VRuIrGa (space group F-43m)
functional: BEEF-vdW
net magnetic moment: 0.25 μB/atom

NiNb2S6 (space group C2/m), sheet, 1 layer
functional: rVV10
calculated band gap: 0.00 eV